Computed values

| Formula | System | Functional | Remark | Result |
|---|---|---|---|---|
| a-Si3N4 with 4.3 NH2/nm² and 4.3 NH/nm² | HfCl4 adsorbed on a full inhibitor layer of benzenethiol (bound by PhSH + NH2* → C6H5S* + NH3; 3.4 per nm²), less one molecule per cell,, at a gas pressure of 10 Pa, in a 1.16 nm² simulation cell | transition-state theory on rev-vdW-DF2//r2SCAN+rVV10 | not checked against measurements; one patch of a glass that a learned potential made; the slab has a lower form; with estimated vibrations | log10 of the equilibrium fractional coverage by the intact molecule, ignoring reactions (250 °C) -3.7 |
| bare Ru(0001) | (benzene)(1,3-cyclohexadiene)ruthenium adsorbed on a full inhibitor layer of aniline (bound by aniline → C6H6N* + ½ H2; 1.9 per nm²), 1.57 nm² cell, gas at 10 Pa | transition-state theory on r2SCAN+rVV10 | not checked against measurements; with estimated vibrations | log10 of the equilibrium fractional coverage by the intact molecule, ignoring reactions (250 °C) -4.6 |
| native copper oxide modeled as Cu2O(100) with 5.6 bridging OH nm⁻² | Hf(NO3)4 adsorbed, at a gas pressure of 10 Pa, in a 1.43 nm² simulation cell | transition-state theory on HSE06-D3(BJ)//r2SCAN+rVV10 | not checked against measurements | log10 of the equilibrium fractional coverage by the intact molecule, ignoring reactions (250 °C) -0.5 |
| hydroxylated monoclinic ZrO2(-111), with 4.5 bridging OH per nm² | tetrakis(dimethylamido)hafnium adsorbed on a full inhibitor layer of butanethiol (bound by BuSH + OH* → C4H9S* + H2O; 3.0 per nm²), 1.33 nm² cell, gas at 10 Pa | transition-state theory on ωB97M-V//r2SCAN+rVV10 | not checked against measurements; with estimated vibrations | log10 of the equilibrium fractional coverage by the intact molecule, ignoring reactions (250 °C) -4.8 |
| Cu (111), bare | bis(cyclopentadienyl)ruthenium adsorbed on a full inhibitor layer of ethanol (bound by EtOH → C2H5O* + ½ H2; 4.7 per nm²), at a gas pressure of 10 Pa, in a 1.48 nm² simulation cell | transition-state theory on r2SCAN+rVV10 | not checked against measurements; the inhibitors move aside, over an unknown barrier; with estimated vibrations | log10 of the equilibrium fractional coverage by the intact molecule, ignoring reactions (250 °C) -7.9 |
| bare Mo(110) | MoCl5 adsorbed on a full inhibitor layer of butylphosphonic acid (bound by BuPO3H2 → PC4H10O3* + ½ H2; 5.9 per nm²), 1.54 nm² cell, gas at 10 Pa | transition-state theory on optB88-vdW//r2SCAN+rVV10 | not checked against measurements; each molecule is taken to wait as the bound ion; the adsorbed precursor is ionized, so this holds only at about one per cell; with estimated vibrations | log10 of the equilibrium fractional coverage by the intact molecule, ignoring reactions (400 °C) -2.4 |
| unpassivated, adsorbate-free p(2x2) Si0.5Ge0.5(100) with buckled surface dimers | PH3 adsorbed, at a gas pressure of 10 Pa, in a 1.22 nm² simulation cell | transition-state theory on optB88-vdW//r2SCAN+rVV10 | not checked against measurements; one random arrangement of the alloy | log10 of the equilibrium fractional coverage by the intact molecule, ignoring reactions (250 °C) -2.0 |
| amorphous MoO3 with an OH density of 4.1 nm⁻², as a model of native Mo oxide | MoCl5 adsorbed on a full inhibitor layer of aniline (bound by aniline + OH* → C6H6N* + H2O; 2.7 per nm²), less one molecule per cell,, at a gas pressure of 10 Pa, in a 1.46 nm² simulation cell | transition-state theory on optB88-vdW//r2SCAN+rVV10 | not checked against measurements; one patch of a glass that a learned potential made; with estimated vibrations | log10 of the equilibrium fractional coverage by the intact molecule, ignoring reactions (400 °C) -0.4 |
| unpassivated a-Al2O3 slab without adsorbates | aniline adsorbed, at a gas pressure of 10 Pa, in a 1.11 nm² simulation cell | transition-state theory on r2SCAN+rVV10 | one patch of a glass that a learned potential made | log10 of the equilibrium fractional coverage by the intact molecule, ignoring reactions (250 °C) 0.0 |
| W (110), bare | HfI4 adsorbed on a full inhibitor layer of acetic acid (bound by AcOH → C2H3O2* + ½ H2; 7.4 per nm²), at a gas pressure of 10 Pa, in a 1.48 nm² simulation cell | transition-state theory on r2SCAN+rVV10 | not checked against measurements; with estimated vibrations | log10 of the equilibrium fractional coverage by the intact molecule, ignoring reactions (250 °C) -10.0 |
| amorphous HfO2 with 6.7 OH per nm² | (cyclopentadienyl)trimethoxohafnium adsorbed on a full inhibitor layer of bis(dimethylamino)dimethylsilane (bound by SiMe2(NMe2)2 + H* → SiC4H12N* + C2H7N; 1.7 per nm²), 1.19 nm² cell, gas at 10 Pa | transition-state theory on rev-vdW-DF2//r2SCAN+rVV10 | not checked against measurements; one patch of a glass that a learned potential made; with estimated vibrations | log10 of the equilibrium fractional coverage by the intact molecule, ignoring reactions (250 °C) -8.6 |
| amorphous TiO2 with 4.1 OH per nm² | bis(cyclopentadienyl)ruthenium adsorbed, 1.46 nm² cell, gas at 10 Pa | transition-state theory on optB88-vdW//r2SCAN+rVV10 | not checked against measurements; one patch of a glass that a learned potential made | log10 of the equilibrium fractional coverage by the intact molecule, ignoring reactions (250 °C) -1.9 |